Relaxed structures from a DFT study of Se on Si's site at the 90° Shockley partial in Si (Fd-3m)

They can include metastable forms and reference structures, such as a clean host or a free molecule. Learned potentials proposed many of the starting structures, and made any amorphous part.

The defect in the dipole's cell (SeSi575, charge +1, net moment 1 μB), relaxed in r2SCAN:
576
Lattice="18.8602 -18.9094 0.0129 21.0645 18.9094 -0.0214 0 0 15.3992" pbc="T T T"
Si 19.645 -16.15 0.026
Si 21.832 -15.35 0.024
Si 15.068 -12.997 0.021
Si 21.736 -12.994 0.016
Si 17.292 -12.205 0.022
Si 23.92 -12.169 0.012
Si 10.55 -9.87 0.022
Si 17.259 -9.839 0.015
Si 23.888 -9.83 0.007
Si 19.485 -9.054 0.012
Si 19.514 -6.693 0.01
Si 28.308 -5.976 0.01
Si 8.259 -5.886 0.013
Si 15.068 -5.897 0.006
Si 21.742 -5.903 0.004
Si 28.317 -3.647 0.005
Si 8.186 -3.513 0.002
Si 15.166 -3.53 0.004
Si 21.846 -3.543 0.002
Si 3.684 -2.759 0.025
Si 17.439 -2.755 0.002
Si 17.736 -0.406 0.01
Si 36.707 -0.425 0.018
Si 1.096 0.399 0.039
Si 20.257 2.749 0.002
Si 34.006 2.717 0.036
Si 7.342 2.789 0.004
Si 13.744 2.895 0.015
Si 29.326 3.43 0.036
Si 22.507 3.543 0
Si 36.229 3.546 0.016
Si 15.953 3.607 0.005
Si 29.36 5.827 0.019
Si 16.014 5.943 0.007
Si 22.615 5.902 0.001
Si 31.61 6.634 0.007
Si 18.223 6.714 0.001
Si 24.86 6.676 0.003
Si 24.892 9.043 0.003
Si 18.245 9.062 0.004
Si 13.845 9.829 0.021
Si 20.455 9.848 -0.001
Si 27.127 9.825 0.014
Si 13.816 12.165 0.048
Si 20.424 12.203 -0.001
Si 27.103 12.201 0.004
Si 16.004 12.961 0.004
Si 22.633 12.992 -0.001
Si 22.541 15.351 -0.001
Si 18.113 16.128 0.004
Si 30.52 -2.925 0.092
Si 3.358 -0.4 0.087
Si 7.633 0.427 0.075
Si 13.348 0.613 0.262
Si 30.811 -0.664 0.415
Si 11.136 0.616 1.256
Si 11.719 -3.426 1.807
Si 10.579 2.868 1.76
Si 18.427 -12.984 1.944
Si 25.026 -12.959 1.923
Si 13.901 -12.256 1.947
Si 20.634 -12.196 1.939
Si 13.893 -9.862 1.934
Si 20.596 -9.841 1.934
Si 27.186 -9.818 1.904
Si 16.132 -9.062 1.942
Si 29.407 -9.093 1.922
Si 9.43 -9.045 1.946
Si 22.803 -9.043 1.933
Si 29.396 -6.771 1.925
Si 16.164 -6.686 1.942
Si 22.827 -6.693 1.929
Si 9.435 -6.639 1.933
Si 18.411 -5.907 1.936
Si 25.042 -5.913 1.92
Si 11.686 -5.825 1.871
Si 25.13 -3.56 1.919
Si 18.514 -3.543 1.937
Si 33.72 -2.92 1.94
Si 20.765 -2.751 1.924
Si 27.348 -2.794 1.94
Si 14.055 -2.701 1.908
Se 33.328 -0.519 1.856
Si 21.042 -0.399 1.907
Si 27.604 -0.434 1.863
Si 23.315 0.389 1.853
Si 37.743 0.417 1.933
Si 23.617 2.738 1.912
Si 4.08 2.76 1.939
Si 16.965 2.757 1.934
Si 19.191 3.549 1.929
Si 25.911 3.487 1.907
Si 6.231 3.608 1.908
Si 12.712 3.73 1.92
Si 32.726 5.796 1.934
Si 19.295 5.905 1.926
Si 25.986 5.865 1.917
Si 12.734 6.038 1.928
Si 14.948 6.741 1.931
Si 21.52 6.697 1.925
Si 8.344 6.768 1.861
Si 28.266 9.026 1.938
Si 14.951 9.07 1.941
Si 21.555 9.057 1.926
Si 23.78 9.844 1.926
Si 17.149 9.853 1.928
Si 17.116 12.199 1.929
Si 23.756 12.209 1.927
Si 19.313 12.983 1.926
Si 25.98 13.006 1.929
Si 19.223 15.332 1.925
Si 21.406 16.142 1.923
Si 21.105 18.502 1.934
Si 16.336 -16.136 1.954
Si 18.537 -15.34 1.953
Si 31.59 -5.988 2.006
Si 4.836 -3.537 1.954
Si 7.059 -2.708 1.96
Si 14.528 -0.373 2.008
Si 4.486 0.414 2.008
Si 16.745 0.402 1.957
Si 30.386 2.634 2.014
Si 32.732 3.373 1.953
Si 28.248 6.626 1.956
Si 31.522 -3.647 2.063
Si 6.797 -0.341 2.111
Si 29.815 0.326 2.28
Si 11.233 -0.342 3.463
Si 9.47 3.683 3.696
Si 26.087 -9.072 3.836
Si 26.086 -6.745 3.844
Si 12.791 -6.632 3.827
Si 28.301 -6.045 3.847
Si 21.841 -3.55 3.846
Si 24.067 -2.76 3.84
Si 10.658 -2.649 3.755
Si 24.288 -0.407 3.813
Si 26.506 0.367 3.758
Si 13.685 2.783 3.826
Si 20.269 2.75 3.85
Si 22.52 3.54 3.838
Si 22.626 5.904 3.844
Si 9.451 6.008 3.763
Si 18.205 6.692 3.85
Si 24.873 6.682 3.839
Si 11.643 6.774 3.849
Si 18.235 9.044 3.849
Si 24.909 9.058 3.845
Si 27.146 12.25 3.849
Si 19.654 -16.144 3.879
Si 21.839 -15.341 3.876
Si 15.076 -12.999 3.868
Si 21.736 -12.991 3.865
Si 17.299 -12.207 3.868
Si 23.928 -12.195 3.858
Si 10.547 -9.873 3.866
Si 23.888 -9.852 3.854
Si 17.264 -9.844 3.862
Si 19.489 -9.058 3.859
Si 12.775 -9.033 3.851
Si 19.518 -6.699 3.856
Si 15.052 -5.87 3.864
Si 21.741 -5.904 3.853
Si 8.322 -5.806 3.867
Si 28.316 -3.739 3.851
Si 34.825 -3.58 3.897
Si 15.125 -3.493 3.869
Si 8.311 -3.391 3.858
Si 3.659 -2.767 3.87
Si 17.418 -2.742 3.863
Si 3.343 -0.406 3.878
Si 17.719 -0.392 3.917
Si 36.727 -0.418 3.858
Si 1.114 0.407 3.862
Si 13.43 0.425 3.9
Si 19.989 0.398 3.865
Si 34.507 0.387 3.878
Si 26.982 2.693 3.866
Si 34.021 2.718 3.852
Si 7.297 2.892 3.859
Si 36.239 3.547 3.853
Si 15.9 3.555 3.854
Si 29.356 5.814 3.908
Si 15.991 5.908 3.855
Si 31.607 6.63 3.861
Si 11.638 9.094 3.854
Si 13.854 9.826 3.869
Si 20.445 9.837 3.852
Si 27.149 9.858 3.854
Si 13.836 12.154 3.898
Si 20.416 12.192 3.853
Si 16.014 12.973 3.854
Si 22.623 12.984 3.85
Si 22.525 15.34 3.85
Si 18.136 16.136 3.856
Si 30.447 -2.872 4.022
Si 29.323 3.411 3.965
Si 7.706 0.602 4.128
Si 29.91 -0.622 4.502
Si 9.909 0.606 5.127
Si 27.692 -0.614 5.501
Si 10.446 2.851 5.628
Si 11.708 -3.435 5.74
Si 8.357 6.747 5.713
Si 16.32 -16.144 5.808
Si 18.525 -15.348 5.806
Si 18.421 -12.991 5.798
Si 25.024 -12.945 5.797
Si 13.944 -12.204 5.791
Si 20.629 -12.203 5.792
Si 13.915 -9.829 5.775
Si 20.588 -9.849 5.787
Si 27.192 -9.83 5.756
Si 9.428 -9.05 5.792
Si 22.796 -9.058 5.778
Si 29.397 -9.067 5.789
Si 16.15 -9.046 5.784
Si 16.178 -6.679 5.779
Si 22.813 -6.712 5.778
Si 29.392 -6.745 5.794
Si 9.433 -6.648 5.788
Si 31.597 -6.004 5.836
Si 18.422 -5.904 5.78
Si 25.024 -5.943 5.769
Si 11.679 -5.833 5.765
Si 4.82 -3.553 5.787
Si 25.083 -3.608 5.768
Si 18.527 -3.546 5.776
Si 27.293 -2.895 5.755
Si 33.702 -2.796 5.803
Si 7.029 -2.711 5.775
Si 14.015 -2.695 5.817
Si 20.776 -2.75 5.773
Si 21.056 -0.4 5.782
Si 33.435 -0.437 5.755
Si 4.322 0.407 5.833
Si 16.586 0.408 5.841
Si 23.293 0.404 5.759
Si 37.778 0.415 5.781
Si 4.083 2.772 5.789
Si 16.953 2.751 5.78
Si 23.596 2.753 5.773
Si 19.186 3.542 5.772
Si 25.87 3.526 5.77
Si 32.864 3.507 5.8
Si 6.239 3.629 5.803
Si 12.659 3.584 5.753
Si 12.703 5.929 5.759
Si 19.293 5.902 5.773
Si 25.97 5.892 5.774
Si 32.788 5.882 5.78
Si 14.914 6.7 5.778
Si 21.521 6.688 5.77
Si 28.227 6.66 5.802
Si 14.934 9.041 5.791
Si 21.554 9.048 5.774
Si 28.257 9.046 5.784
Si 17.14 9.826 5.771
Si 23.78 9.832 5.772
Si 17.118 12.172 5.772
Si 23.751 12.197 5.772
Si 19.31 12.982 5.779
Si 25.972 12.992 5.773
Si 19.229 15.335 5.787
Si 21.415 16.145 5.78
Si 21.157 18.512 5.784
Si 31.576 -3.683 5.885
Si 6.53 -0.376 5.888
Si 14.264 -0.334 5.945
Si 30.638 2.681 5.876
Si 31.24 0.375 6.14
Si 9.813 -0.375 7.312
Si 26.758 0.333 7.511
Si 10.408 -2.683 7.598
Si 24.439 -0.41 7.624
Si 34.527 0.374 7.647
Si 9.465 3.674 7.588
Si 9.441 5.996 7.64
Si 19.652 -16.147 7.733
Si 21.838 -15.345 7.727
Si 15.075 -12.992 7.722
Si 21.742 -12.989 7.718
Si 17.296 -12.199 7.722
Si 23.926 -12.161 7.713
Si 10.549 -9.866 7.718
Si 17.262 -9.834 7.715
Si 23.898 -9.819 7.707
Si 12.784 -9.052 7.701
Si 19.487 -9.051 7.712
Si 26.105 -9.04 7.681
Si 12.812 -6.667 7.677
Si 19.516 -6.69 7.709
Si 26.122 -6.7 7.693
Si 8.259 -5.886 7.713
Si 15.068 -5.896 7.706
Si 21.743 -5.901 7.703
Si 28.335 -5.934 7.713
Si 28.377 -3.589 7.716
Si 34.813 -3.635 7.697
Si 8.185 -3.512 7.702
Si 15.165 -3.529 7.703
Si 21.845 -3.542 7.701
Si 3.684 -2.76 7.729
Si 17.437 -2.754 7.701
Si 24.079 -2.753 7.689
Si 17.735 -0.405 7.709
Si 36.735 -0.413 7.692
Si 19.973 0.401 7.688
Si 27.02 2.692 7.655
Si 34.023 2.708 7.728
Si 7.341 2.789 7.704
Si 20.256 2.751 7.701
Si 13.744 2.894 7.714
Si 29.329 3.434 7.731
Si 22.506 3.544 7.699
Si 15.952 3.607 7.702
Si 36.232 3.554 7.718
Si 29.36 5.83 7.714
Si 16.014 5.943 7.703
Si 22.615 5.903 7.7
Si 31.609 6.642 7.702
Si 11.645 6.737 7.679
Si 18.223 6.716 7.699
Si 24.859 6.677 7.702
Si 24.891 9.044 7.703
Si 11.641 9.059 7.685
Si 18.244 9.064 7.702
Si 13.847 9.822 7.719
Si 20.455 9.847 7.7
Si 27.126 9.826 7.712
Si 13.825 12.154 7.749
Si 20.424 12.201 7.704
Si 27.102 12.202 7.703
Si 16.017 12.94 7.693
Si 22.633 12.991 7.701
Si 22.542 15.349 7.705
Si 18.109 16.132 7.701
Si 30.591 -2.856 7.838
Si 3.369 -0.399 7.801
Si 1.115 0.403 7.766
Si 7.63 0.426 7.778
Si 13.348 0.612 7.961
Si 31.137 -0.612 8.326
Si 11.136 0.615 8.955
Si 33.323 -0.606 9.389
Si 11.719 -3.425 9.507
Si 10.579 2.866 9.46
Si 18.425 -12.987 9.644
Si 25.024 -12.961 9.624
Si 13.896 -12.254 9.643
Si 20.632 -12.197 9.64
Si 13.892 -9.861 9.633
Si 20.596 -9.842 9.633
Si 27.183 -9.823 9.602
Si 16.131 -9.062 9.641
Si 29.401 -9.101 9.619
Si 9.43 -9.044 9.645
Si 22.803 -9.043 9.632
Si 29.394 -6.783 9.622
Si 16.164 -6.685 9.641
Si 22.828 -6.693 9.627
Si 9.435 -6.639 9.633
Si 18.41 -5.906 9.635
Si 25.043 -5.911 9.617
Si 11.686 -5.825 9.571
Si 25.13 -3.56 9.616
Si 18.512 -3.542 9.636
Si 33.74 -2.895 9.632
Si 20.762 -2.75 9.623
Si 27.346 -2.787 9.638
Si 14.055 -2.701 9.608
Si 21.04 -0.398 9.606
Si 27.587 -0.428 9.551
Si 23.312 0.391 9.552
Si 37.712 0.404 9.644
Si 23.616 2.739 9.611
Si 4.08 2.759 9.642
Si 16.965 2.759 9.633
Si 32.73 3.385 9.636
Si 25.909 3.489 9.605
Si 6.23 3.606 9.609
Si 19.19 3.552 9.629
Si 12.712 3.728 9.619
Si 32.721 5.801 9.625
Si 19.293 5.909 9.627
Si 25.986 5.866 9.616
Si 12.734 6.035 9.627
Si 14.949 6.737 9.63
Si 21.519 6.697 9.626
Si 8.342 6.764 9.56
Si 28.265 9.029 9.635
Si 14.953 9.063 9.639
Si 21.554 9.056 9.628
Si 17.15 9.849 9.63
Si 23.779 9.844 9.627
Si 17.115 12.192 9.632
Si 23.755 12.208 9.629
Si 19.308 12.987 9.628
Si 25.979 13.005 9.63
Si 19.212 15.337 9.626
Si 21.398 16.142 9.626
Si 21.084 18.5 9.644
Si 16.329 -16.145 9.655
Si 18.529 -15.343 9.654
Si 31.587 -6.021 9.708
Si 4.836 -3.538 9.656
Si 7.059 -2.709 9.662
Si 14.529 -0.372 9.708
Si 4.487 0.413 9.721
Si 16.745 0.404 9.657
Si 30.377 2.649 9.714
Si 28.246 6.631 9.651
Si 31.57 -3.699 9.765
Si 6.798 -0.342 9.817
Si 29.782 0.345 9.952
Si 11.235 -0.343 11.163
Si 34.249 0.336 11.414
Si 9.47 3.68 11.395
Si 26.084 -9.075 11.534
Si 12.775 -9.032 11.55
Si 26.083 -6.748 11.541
Si 12.791 -6.632 11.527
Si 28.298 -6.049 11.54
Si 28.317 -3.743 11.541
Si 21.838 -3.551 11.543
Si 24.063 -2.76 11.534
Si 10.659 -2.65 11.455
Si 24.286 -0.406 11.512
Si 36.559 -0.421 11.509
Si 26.504 0.366 11.456
Si 33.985 2.703 11.535
Si 13.685 2.783 11.526
Si 20.269 2.751 11.55
Si 22.521 3.54 11.539
Si 36.209 3.533 11.544
Si 22.627 5.903 11.544
Si 9.45 6.004 11.462
Si 24.874 6.681 11.54
Si 11.642 6.769 11.548
Si 24.91 9.057 11.545
Si 27.147 12.248 11.549
Si 22.519 15.34 11.55
Si 18.102 16.144 11.548
Si 19.648 -16.147 11.579
Si 21.834 -15.344 11.576
Si 15.064 -13.01 11.563
Si 21.733 -12.994 11.565
Si 17.288 -12.214 11.566
Si 23.925 -12.197 11.558
Si 10.547 -9.874 11.566
Si 23.885 -9.855 11.553
Si 17.26 -9.849 11.561
Si 19.485 -9.061 11.558
Si 19.516 -6.701 11.554
Si 15.052 -5.87 11.564
Si 21.739 -5.906 11.55
Si 8.323 -5.808 11.567
Si 34.808 -3.608 11.583
Si 15.125 -3.492 11.569
Si 8.312 -3.392 11.558
Si 3.655 -2.768 11.572
Si 17.418 -2.741 11.563
Si 3.329 -0.409 11.585
Si 17.72 -0.392 11.618
Si 1.091 0.402 11.571
Si 13.431 0.426 11.6
Si 19.991 0.399 11.566
Si 26.976 2.695 11.566
Si 7.298 2.89 11.559
Si 15.901 3.556 11.555
Si 29.351 5.827 11.606
Si 15.991 5.908 11.556
Si 31.606 6.63 11.558
Si 18.204 6.695 11.553
Si 18.232 9.047 11.554
Si 11.635 9.087 11.551
Si 13.853 9.809 11.57
Si 20.443 9.838 11.553
Si 27.149 9.856 11.554
Si 13.836 12.129 11.596
Si 20.411 12.194 11.553
Si 16.01 12.958 11.564
Si 22.619 12.984 11.552
Si 30.451 -2.88 11.686
Si 29.308 3.431 11.655
Si 7.71 0.601 11.829
Si 29.878 -0.627 12.13
Si 9.912 0.607 12.827
Si 27.692 -0.624 13.197
Si 10.448 2.852 13.329
Si 11.709 -3.436 13.44
Si 27.28 -2.905 13.441
Si 33.357 -0.442 13.446
Si 37.666 0.396 13.44
Si 8.355 6.743 13.411
Si 16.298 -16.152 13.496
Si 18.509 -15.357 13.501
Si 18.411 -12.999 13.494
Si 25.022 -12.948 13.496
Si 13.939 -12.208 13.488
Si 20.621 -12.21 13.491
Si 20.583 -9.854 13.486
Si 13.913 -9.831 13.474
Si 27.188 -9.836 13.454
Si 9.429 -9.053 13.493
Si 22.79 -9.064 13.477
Si 29.394 -9.076 13.485
Si 16.148 -9.049 13.483
Si 29.383 -6.757 13.488
Si 9.434 -6.65 13.489
Si 16.178 -6.681 13.478
Si 22.808 -6.717 13.476
Si 31.589 -6.021 13.523
Si 18.422 -5.906 13.479
Si 25.018 -5.949 13.466
Si 11.68 -5.833 13.465
Si 4.821 -3.555 13.485
Si 25.072 -3.612 13.462
Si 18.528 -3.547 13.476
Si 20.777 -2.751 13.473
Si 33.674 -2.796 13.481
Si 7.029 -2.712 13.474
Si 14.016 -2.695 13.517
Si 21.059 -0.401 13.484
Si 4.324 0.406 13.528
Si 16.587 0.408 13.542
Si 23.298 0.403 13.462
Si 4.082 2.77 13.487
Si 16.953 2.751 13.481
Si 23.596 2.752 13.474
Si 19.187 3.541 13.472
Si 25.87 3.526 13.472
Si 32.85 3.501 13.488
Si 6.238 3.627 13.502
Si 12.66 3.585 13.453
Si 12.703 5.93 13.46
Si 19.293 5.901 13.474
Si 25.97 5.891 13.476
Si 32.783 5.878 13.482
Si 14.914 6.698 13.482
Si 21.522 6.688 13.471
Si 28.226 6.662 13.506
Si 14.933 9.039 13.496
Si 21.554 9.048 13.473
Si 28.257 9.047 13.487
Si 17.137 9.829 13.482
Si 23.78 9.831 13.472
Si 17.111 12.176 13.482
Si 23.751 12.196 13.471
Si 19.302 12.987 13.477
Si 25.972 12.99 13.473
Si 19.216 15.343 13.471
Si 21.403 16.146 13.477
Si 21.086 18.507 13.471
Si 31.557 -3.703 13.556
Si 6.532 -0.377 13.586
Si 14.264 -0.334 13.646
Si 30.613 2.701 13.561
Si 31.163 0.389 13.763
Si 9.816 -0.375 15.011
Si 26.773 0.326 15.215
Si 10.408 -2.683 15.298
Si 24.448 -0.412 15.327
Si 34.493 0.378 15.322
Si 9.466 3.675 15.287
Si 9.441 5.998 15.339
Si 12.784 -9.054 15.401
Si 26.093 -9.057 15.38
Si 12.813 -6.668 15.377
Si 26.1 -6.724 15.392
Si 34.804 -3.597 15.378
Si 24.081 -2.754 15.389
Si 19.974 0.4 15.388
Si 27.019 2.687 15.357
Si 11.646 6.74 15.38
Si 11.64 9.063 15.385
